When Ir(CH2CHCH2)(CO)* dissociation into Ir(CO)* and CH2CHCH2* on Ir(100) is calculated with r2SCAN+rVV10//rev-vdW-DF2 (remark: the same calculation in rev-vdW-DF2 missed its lab check), the forward barrier Ea,fwd, referenced to the adsorbed reactant is 0.38 eV. We ran G0W0@ωB97X-D3(BJ)//ωB97X-D3(BJ) on gaseous InMe2(nPr) (name: dimethyl(propyl)indium) and found that its IE of occupied level 1, numbered from the top with degenerate levels merged is 8.8 eV. When a substitutional vanadium impurity at the Al site in alpha-aluminium oxide in R-3c (charge -1, spin 3/2, about C3 symmetry, nucleus: Al with 6 O at 1.88 to 1.96 Å, 2.63 Å from the atom with the most spin) is calculated with HSE06 (remark: the isotropic part lacks core polarization), the principal ²⁷Al hyperfine coupling of smallest magnitude is -0.01 MHz, the principal ²⁷Al hyperfine coupling of second-largest magnitude is -2.97 MHz and the largest-magnitude principal value of the ²⁷Al hyperfine tensor is -2.97 MHz. When a Zn interstitial defect (Zn_i) in 4H-silicon carbide (4H polytype, neutral) is calculated with PBEsol (remark: from a small supercell, whose images affect the defect strongly), the distance between Zn and its nearest C neighbour is 1.85 Å, the k_stretch(Zn–C) for the nearest C is 15.8 eV/Å², the Zn–C distance to the 2nd nearest C atom is 2.07 Å, the bond-stretching force constant between zinc and its 2nd closest carbon atom is 5.4 eV/Å², the interatomic distance r(Zn–C) to the 3rd through 4th closest C atoms is 2.09 Å and the radial force constant per pair for the 3rd to 4th shortest Zn–C distances is 4.3 eV/Å². We ran HSE06 on interstitial O near the interface of amorphous Al2O3 on β-Ga2O3(-201) (0.7 Å into the β-Ga2O3 from interface 1, bonded to 3 Ga at charge +1, bonded to 3 Ga at charge -2) (remark: one site in one model; the defect moves or rebonds away from this site; not converged with the cell's size; its depth differs with its charge; this method missed its lab check) and found that its effective correlation energy U (negative for negative-U behavior), charge state -1 is -1.13 eV. When the nearest metal to an H on metal at an O vacancy holding two H (charge 0) in amorphous In-Zn oxide (In:Zn = 1:5) is calculated with r2SCAN ΔSCF (remark: not checked against measurements; a learned potential made the glass), the mean Zn 2p core-level binding-energy shift over 10 Zn sites (relative to the Zn mean in the defect-free film) is 0.24 eV, the lowest Zn 2p binding energy shift among 10 Zn sites with respect to the Zn average in the defect-free film is -0.22 eV, the Zn 2p BE shift vs. the defect-free film's Zn mean (highest of 10 sites occupied by Zn) is 0.96 eV and the dispersion (1 s.d.) of zinc 2p core-level shifts among the 10 such sites occupied by zinc is 0.35 eV. We ran TASK on r2SCAN+rVV10 geometries on an orthorhombic (Pca2_1) Hf0.5Zr0.5O2(001) ferroelectric capacitor with W(110) electrodes at zero bias (8 cation planes thick, ordered alloy, bcc W strained to fit the film, abrupt single-domain model, polarization counted from cubic fluorite, with Zr in place of all the outermost cations at its top interface) (remark: not checked against measurements; such voltages were far off in lab checks, mostly with the wrong sign) and found that its V_built-in (top-electrode minus bottom-electrode electron barrier, zero electric displacement) is 0.04 V. When the reaction SiHCl* → SiH* + Cl* on Si/Ti-terminated C54-TiSi2(131) (axes a < b < c) is calculated with rev-vdW-DF2 (remark: the saddle has no imaginary mode on a rigid slab), the breaking Si-Cl bond distance at the TS is 2.35 Å, the q_ads(TS), net Bader charge is -0.62 e and the zero-point vibrational energy correction to the forward reaction barrier is -0.01 eV. When substrate-free 1L 2H-MoSe2 with one Ge adatom is calculated with HSE06 (remark: the defect holds the carrier little better than the perfect sheet does; such values missed their lab check), the acceptor ionization energy (0/−) is 2.20 eV, the transition level ε(0/−) measured down from the CBM is -0.22 eV and the vacuum-aligned ε(0/-1) is -3.53 eV. When the reaction NH3(g) + C2H5* → NH2* + C2H6(g) (exchange with a surface group; the molecule's H atom bonds to the surface group's C atom, and the rest of the molecule stays on the surface) at a surface In atom on H-passivated InN(0001), except at the reaction site (H on three top atoms in four, a neighbouring In bears H, 1.30 nm² cell) is calculated with transition-state theory on r2SCAN+rVV10 (remark: not checked against measurements), the log10 of the rate in s⁻¹ per unoccupied site for gas-phase reactant at 1 Torr crossing the barrier at 550 °C is 3.3, the log10 of the rate in s⁻¹ per unoccupied site for gas-phase reactant at 1 Torr crossing the barrier at 700 °C is 3.2, the log10 k_ads→TS (k in s⁻¹) at 400 °C is 2.4, the log10 k_ads→TS (k in s⁻¹) at 550 °C is 4.2 and the log10 k_ads→TS (k in s⁻¹) at 700 °C is 5.4. When a surface Si atom (bonded to 2 Cl, and to 2 F of the adsorbate; 2.4 Å above the adsorbate-free surface's top heavy atom) beside reacted ClF3 (split into Cl (on Si), 2 × F (on Si) and Cl2FSi (with Cl2Si from the slab, with no bond to the surface)) on Cl–Si(111) (one Si–Cl bond per top-layer atom) (coverage 0.87 per nm²) is calculated with r2SCAN ΔSCF on r2SCAN+rVV10 geometries (remark: other products may be lower), the Si 2p3/2 BE (vs. E_vac of the adsorbate-free surface, one-point calibration to experiment) is 109.83 eV, the Si 2p3/2 CLS relative to the substrate component is 4.76 eV, the Si 2p3/2 BE shift from the substrate line (initial-state part only) is 2.23 eV and the final-state contribution to the Si 2p3/2 core-level shift relative to the substrate peak is 2.53 eV. When a surface F atom (bonded to 3 Zn; 1.2 Å below the adsorbate-free surface's top heavy atom; one of 2 alike) beside reacted HBr (split into Br (on Zn) and H (on O)) on wurtzite ZnO(10-10) fluorinated to 11.9 F/nm² (coverage 0.75 per nm²) is calculated with r2SCAN ΔSCF on r2SCAN+rVV10 geometries (remark: its lab check passed, but had no case like this; the surface is metastable, as it has a lower form; other products may be lower), the F 1s BE (vs. E_vac of the adsorbate-free surface, one-point calibration to experiment) is 691.33 eV. We ran harmonic transition-state theory on optB88-vdW//rev-vdW-DF2 on the bimolecular surface step Co(tmeda)(C2H5)Cl* + H* → Co(tmeda)Cl* + C2H6* on Co(0001) (tmeda: tetramethylethylenediamine) (remark: the same calculation in rev-vdW-DF2 missed its lab check on barriers; the barrier may be far too high, as the path may not begin at the reactant's lowest pose; further bonds break past the saddle) and found that its log10(kf/s⁻¹) at 200 °C, per site at unit coverages is -0.2, its log10(kf/s⁻¹) at 300 °C, per site at unit coverages is 1.9 and its log10(kf/s⁻¹) at 400 °C, per site at unit coverages is 3.5. We ran PBE0-D3(BJ) on r2SCAN+rVV10 geometries on the reaction La-O + H2 → La-H + H-O of one molecule with one La-O bond in La2O3 in non-crystalline form (mean over 3 typical bonds) (remark: the same calculation in r2SCAN+rVV10 missed its lab check on reaction energies; a learned potential made the glass; the search is unsure in glasses with a metal; many such bonds gave no path; at some sites the attacked bond doesn't fully break; the product is barely a minimum; at some sites it includes a lasting rearrangement of the glass) and found that its energy change on reaction, starting from the free gas and the gas-free glass (negative when favoured) is 0.36 eV. We ran PBEsol on randomly distributed Ag_Al substitutional defects in Al (aluminum) in Fm-3m (12.0 per 100 lattice sites) and found that its atomic RMSD from ideal lattice sites is 0.02 Å and its maximum principal strain of any cell against the equal-volume ideal crystal, uncertainty up to 2 percentage points is 1.3 %. When one F atom captured by the N monovacancy in Ta4N5 in I4/m (the lowest of the inequivalent N sites) is calculated with RPBE on rescaled r2SCAN geometries (remark: not checked against measurements; includes the vacancy's move to another kind of site), the log₁₀(N_vac/N_host) for a trapped F fraction of 0.5 at T = 100 °C is -43.1, the log₁₀(N_vac/N_host) for a trapped F fraction of 0.5 at T = 400 °C is -23.8 and the log₁₀(N_vac/N_host) for a trapped F fraction of 0.5 at T = 800 °C is -14.9. When a surface Hf atom (bonded to 6 O, and to Cl of the adsorbate; 1.5 Å below the adsorbate-free surface's top heavy atom) beside intact adsorbed SiH3Cl on hydroxyl-covered monoclinic HfO2(-111) with OH densities of 2.3 nm⁻² (terminal) and 2.3 nm⁻² (bridging) (coverage 0.76 per nm²) is calculated with HSE06 ΔSCF on r2SCAN+rVV10 geometries (remark: its lab check passed, but had no case like this; partly dissociated, with a bond stretched by over 18%; at best metastable, as a reacted form is lower; less sure for a transition metal in a compound), the Hf 4f7/2 CLS relative to the substrate component is 0.22 eV. We ran ωB97M-V/SMD//B3LYP-D4 on the intermediate of Si-Ge bond oxidation by H2O2 in water, computed on the Si(GeH3)(OH)F-GeH3 cluster model of SiGe (3 further explicit waters, etchant at 1 mol/L, multistep oxidation; at this point: adduct) and found that its Wiberg bond index of the Si–Ge bond to the leaving group is 0.86, its IAO partial charge of the central Si is 1.22 e and its IAO charge on the leaving Ge is 0.13 e. We ran r²SCAN on Sb on Ta's site in TaN in P-6m2 and found that its Bader charge on Sb is 0.85 e, its magnetic moment on the Sb atom is 0 μB, its relaxation volume ΔV_rel is 4.9 Å3, its shortest Sb-N interatomic distance is 2.38 Å and its shortest Sb-Ta interatomic distance is 2.91 Å. We ran PBEsol on the S–vacancy pair moving on the O sublattice in rhombohedral lanthanum aluminum oxide (path: the lowest for long-range travel, charge +2) (remark: an unconfirmed saddle; not checked against measurements) and found that its migration energy is 1.23 eV. We ran r2SCAN+rVV10 + transition-state theory with a kT/h prefactor on the •Ge≡Ge3 defect near the GeO2/Ge(111) interface (1.0 Å into the Ge from interface 1, total charge 0, reaction: Ge• + H2 → Ge-H + H) (remark: one path at one site in one model; the released atom ends up bonded, not free; may include a change elsewhere in the stack; the reactants have a lower arrangement; not checked against measurements) and found that its common logarithm of the forward rate coefficient in s⁻¹, with zero-point correction, at 125 °C is 2.2 and its common logarithm of the forward rate coefficient in s⁻¹, with zero-point correction, at 400 °C is 6.8. When Mo diffusion by exchange with a vacancy in V2AlC (vanadium aluminum carbide) in P6_3/mmc (on Al's site, paired with a vacancy of Al) is calculated with optB86b-vdW on r2SCAN geometries (remark: not checked against measurements; activation energies built on it missed their lab check), the migration barrier within the (001) plane is 1.17 eV and the maximum saddle-point energy of the dopant-moving jumps, with the lowest dopant–vacancy pair as zero is 1.17 eV. When a surface W atom (bonded to H, O and 10 W; 1.1 Å below the adsorbate-free surface's top heavy atom) beside the adsorbed product of the step NH3 → NH2* + H* (NH3 dissociates at a bond to H) on (110) surface of tungsten with a 2×1 superstructure of oxygen in threefold hollows at half-monolayer coverage (coverage 0.88 per nm²) is calculated with RPBE ΔSCF on r2SCAN+rVV10 geometries (remark: its lab check passed, but had no case like this; the product may have lower forms), the binding energy of the W 4f7/2 photoemission line (zero at the Fermi level, calibrated using one measured line) is 31.56 eV and the W 4f7/2 CLS relative to the substrate component is 0.17 eV. We ran r²SCAN on wurtzite GaN alloyed with Mg and W at 37.5% and 12.5% of the cation sites, respectively (stress-free, one quasi-random Ga24Mg18W6N48 cell, uniform polarization reversal through the layered hexagonal structure) (remark: the same calculation in r2SCAN+rVV10 missed its lab check; an electronic state is unsure; real films switch at far lower fields) and found that its intrinsic coercive field for forward switching, from the steepest slope of the energy path is 16.2 MV/cm and its homogeneous-switching coercive field from the path's steepest slope, backward is 14.1 MV/cm.